Computed values

transition-state theory on r²SCAN+rVV10 run on bare Ru(0001), reaction HfCp(NMe2)3 → C11H22HfN3* + H* (by C-H scission; HfCp(NMe2)3 = (cyclopentadienyl)tris(dimethylamido)hafnium) at a full inhibitor layer of ethanol (bound by EtOH → C2H5O* + ½ H2; 5.7 per nm²), less one molecule per cell,, 1.57 nm² cell, gas at 10 Pa (remark: not checked against measurements; an unconfirmed saddle; assumes that the H is carried off; the inhibitors move aside, over an unknown barrier; with estimated vibrations) finished: log₁₀ of the net reaction rate per surface site (s⁻¹) at 150 °C, side reactions ignored = -7.8, log₁₀ of the net reaction rate per surface site (s⁻¹) at 250 °C, side reactions ignored = -7.7, log₁₀ of the net reaction rate per surface site (s⁻¹) at 350 °C, side reactions ignored = -7.5